Compound; Space group; System; Functional; Remark; Result; lab value
cubic carbon(111) slab; Fd-3m, No. 227; d_slab = 4.1 Å, hydrogen termination; LAK; -; computed minimum direct band gap 3.470 eV; bulk C (diamond, Fd-3m): smallest direct gap 7.3 eV (Γ25'v to Γ15c)
orthorhombic BC2N; P2221, No. 17; neutral N interstitial, biaxially strained by -0.8% in the (010) plane, cell of 64 atoms; DFT (PBEsol); -; "M_tot per cell 1 Bohr magnetons; maximum local spin moment 0.238 Bohr magnetons"; -
orthorhombic Ni2InSb(100) slab; Pmn21, No. 31; thickness t = 5.7 Å; DFT (PBE); -; "avg. NN distance rNN 2.539 Å; film thickness (nucleus to nucleus) 4.173 Å; minimum interatomic distance 2.477 Å"; -
NaTl-type LiCd; Fd-3m; -; DFT (PBE); -; DOS within ~0.4 eV of EF 0.323 states/eV per atom; -
Pt2Al3; P-3m1; (10-10) surface, 3.6 Å film; DFT (PBEsol); -; DOS within ~0.2 eV of EF 0.600 states/eV per atom; -
trigonal WNb2; P-3m1, No. 164; W-site Ta, +1% equibiaxial strain in (0001) ∥ cubic {111}, replacing 1 in every 9; DFT (PBE); -; ΔE_sub 0.09 eV; -
rhombohedral InGaSe2; R3m, No. 160; two-dimensional crystal, thickness of 3 layers; HSE06@PBE; doubtful; electron affinity (EA) 4.61 eV; -
CoCuSi2; -; (010) thin film, ≈11-Å-thick layer with the outermost Cu substituted by Ag, indices in the ordered crystal's lattice basis; rev-vdW-DF2; -; work function 3.93 eV; -
tetragonal Ba6SnSiO10; I-42m, No. 121; -; MACE-MPA-0+D3(BJ) (machine-learned potential); -; volume 18.0 Å^3/atom; -
trigonal InGa2N3; P3m1, No. 156; In-site Mg (site 1 of 2), on 1 of 6 sublattice sites; DFT-LDA; -; "a-axis lattice constant 3.238 Å; unit-cell edge length c 16.09 Å; avg. dopant–NN distance (4 neighbors) 2.006 Å; relative change in volume per atom -1.311 %"; -
tetragonal TaVC2(110) slab; P4/mmm, No. 123; thickness t = 6.5 Å; DFT (r2SCAN); -; DOS within ~0.2 eV of EF 0.603 states/eV per atom; -
monoclinic In3AlGa2S2Se4; Cm, No. 8; -; SevenNet-l3i5+D3(BJ) (machine-learned potential); -; formation energy per atom -0.56 eV atom⁻¹; -